Calculated properties

We ran B2GP-PLYP-D3(BJ)//ωB97X-D3(BJ) on the gas-phase ion-pair formation e⁻ + Cu(nacnac)(NH3) → Cu(NH3)⁻ (as loosely held pieces) + nacnac⁺ (rearranged) + e⁻ (nacnac: N,N'-dimethyl-2,4-pentanediiminato) (remark: not checked against measurements) and found that its minimum energy thermochemically required for the reaction at 0 K is 7.53 eV. We ran r2SCAN-D4//ωB97X-D3(BJ) on the gas-phase dissociative ionization e⁻ + InCl(NMe2) → InCl + NMe2⁺ (rearranged) + 2 e⁻ (remark: not checked against measurements) and found that its minimum energy thermochemically required for the reaction at 0 K is 6.52 eV.